DFT results

h-yttrium indate was studied in r2SCAN+rVV10 (remark: doubtful: it includes the strain energy of another functional's geometry), where its formation energy equals -2.9 eV per atom.
Within GGA-PBEsol, ZnSrLiF₆ (P312) is found to have a formation energy of -2.7 eV per atom.
Within MACE-MPA-0 (machine-learned potential), Si2C (I41/amd) (remark: doubtful: it relaxed to a cell whose proportions differ from the given one's by over 8%) is found to have a formation energy of 0.1 eV per atom.
Within r2SCAN+D3(BJ)-ATM+SOC, a nanosheet of LaHCl₂ (R3m) (1-layer slab) is found to have a formation energy of -2.1 eV per atom.
AgCuAu2Sn2 (Cmme) was studied in vdW-DF-C09 (remark: doubtful: it includes the strain energy of another functional's geometry), where its formation energy equals -0.1 eV per atom.
NbTa₁₁ (Cmmm) was studied in SevenNet-l3i5 (machine-learned potential), where its formation energy equals 0.0 eV per atom.
Within r²SCAN, Al₂CuAgTe₄ (I4̄2m) is found to have a formation energy of -0.4 eV per atom.
BaN₃Cl (P2₁/m) was studied in PET-MAD-S 1.6 (machine-learned potential), where its formation energy equals -1.1 eV per atom.
Within PET-MAD-S 1.6 (machine-learned potential), CdHg3SeS3 (R3m) is found to have a formation energy of -0.4 eV per atom.
Ir₂Hf₂La (I4/mmm) was studied in LDA (remark: doubtful: it includes the strain energy of another functional's geometry), where its formation energy equals -0.8 eV per atom.
GaRh₂BaAs (I4mm) was studied in LDA (remark: doubtful: it includes the strain energy of another functional's geometry), where its formation energy equals -0.8 eV per atom.
Within MS-B86bl, Nb3Ru (Cmcm) (remark: doubtful: it includes the strain energy of another functional's geometry) is found to have a formation energy of -0.2 eV per atom.
Within PET-OMat-S (machine-learned potential), Pd2Pt5Au3Ag (Cm) is found to have a formation energy of 0.0 eV per atom.
MgSc4PtCu2 (R-3m) was studied in PET-OMat-S (machine-learned potential), where its formation energy equals -0.5 eV per atom.
ordered Hf₀.₇₅Zr₀.₂₅O₂ (I4̄2m) was studied in GGA-PBEsol, where its formation energy equals -3.6 eV per atom.
Mn₂NbHf (Fm3̄m) was studied in SevenNet-0 (machine-learned potential), where its formation energy equals -0.1 eV per atom.
A nanosheet of ordered Mg₀.₅Cd₀.₅I₂ (P2/m) (1-layer slab) was studied in r²SCAN (remark: doubtful: it includes the strain energy of another functional's geometry), where its formation energy equals -1.1 eV per atom.
BiSbSeTe₂ (Cm) was studied in LDA (remark: doubtful: it includes the strain energy of another functional's geometry), where its formation energy equals -0.2 eV per atom.
Within GGA-PBEsol, Mg3PdCu (Cmcm) is found to have a formation energy of -0.3 eV per atom.
Within LDA, Ga2SeS (R3m) (remark: doubtful: it includes the strain energy of another functional's geometry) is found to have a formation energy of -0.6 eV per atom.
ZrSSe (Cm) was studied in BEEF-vdW (remark: doubtful: it includes the strain energy of another functional's geometry), where its formation energy equals -1.5 eV per atom.
Ni₃Ru₄ (C2/m) was studied in LDA (remark: doubtful: it includes the strain energy of another functional's geometry), where its formation energy equals 0.1 eV per atom.
InAu₂Hf₂ (P4₂/mnm) was studied in r²SCAN, where its formation energy equals -0.5 eV per atom.
Ni₂SnSeS₂ (C2/m) was studied in SevenNet-l3i5 (machine-learned potential), where its formation energy equals -0.3 eV per atom.
HgGeSe (P21/m) was studied in LDA (remark: doubtful: it includes the strain energy of another functional's geometry), where its formation energy equals -0.1 eV per atom.
Within BEEF-vdW, PtRu₆Ta₅ (Immm) (remark: doubtful: it includes the strain energy of another functional's geometry) is found to have a formation energy of -0.4 eV per atom.
Fe2CoPt2Ni (P4mm) was studied in GGA-PBEsol, where its formation energy equals -0.1 eV per atom.
Mn3IrRhSe8 (Cm) was studied in r²SCAN (remark: not the ground state), where its formation energy equals -0.6 eV per atom.
InBP₂ (R3m) was studied in GGA-PBEsol, where its formation energy equals 0.1 eV per atom.
Within GGA-PBEsol, RhScGe (Pnma) is found to have a formation energy of -1.0 eV per atom.
Pt₃IrSc₂ (R3̄m) was studied in LDA, where its formation energy equals -0.9 eV per atom.
In₂Hf₆N (P3̄m1) was studied in r2SCAN+D3(BJ), where its formation energy equals -0.6 eV per atom.